Calculated properties

| formula | symmetry | method | formation energy [eV per atom] | measured |
|---|---|---|---|---|
| GaPtCa<sub>2</sub>N | #123 | r2SCAN+SOC | -0.6 | - |
| Ga<sub>2</sub>Cu<sub>2</sub>ScY | #164 | r2SCAN+D3(BJ)-ATM | -0.6 | - |
| MoNb2CN2 | I4/mmm | GAM | 0.0 | - |
| La<sub>4</sub>S<sub>4</sub>TeSe | #12 | r²SCAN | -2.3 | - |
| AgLaSi<sub>2</sub> | #63 | SevenNet-0 (machine-learned potential) | -0.6 | - |
| In<sub>3</sub>Na<sub>2</sub>Br<sub>5</sub> | #12 | PET-MAD-S 1.6 (machine-learned potential) | -1.2 | - |
| TiZn<sub>2</sub>O<sub>4</sub> | #227 | r2SCAN+rVV10 | -2.4 | formation enthalpy -1652.1 kJ/mol, or -2.4461 eV/atom (spinel, 298.15 K) |
| ordered Sr<sub>0.5</sub>Ca<sub>0.5</sub>Br | #166 | GGA-PBEsol | -1.5 | - |
| MoW<sub>2</sub> | #69 | PET-OMat-S (machine-learned potential) | 0.0 | - |
| MnLaAsO<sub>6</sub> | #149 | HSE | -2.2 | - |
| NiGe | #129 | r2SCAN+rVV10 | -0.2 | - |
| ZnHgCa<sub>2</sub>Te<sub>4</sub> | #160 | DFT-LDA | -0.8 | - |